Simulation summary

Crystal	Space group	Functional	Result
C14H14O5	P-1	r2SCAN+rVV10	electron effective mass at 3° from [110] 1.6 m_0; electron effective mass at 15° from [1−10] 12 m_0
Ag3TiS4	I-42m	r2SCAN meta-GGA	interband ε_2 at 3 eV 9.3; interband ε_2 at 5 eV 2.2